DFT results

MgGaAlSeSTe2 in P1, +0.5% biaxial strain in the (010) plane; r2SCAN; strain-induced change in total energy 0.294 meV per atom; average in-plane stress (tensile positive) 0.332 GPa
chalcopyrite ZnSnAs2, -0.8% uniaxial strain along [001]; r2SCAN; strain-induced change in total energy 0.306 meV per atom; σ (uniaxial, tension positive) -0.496 GPa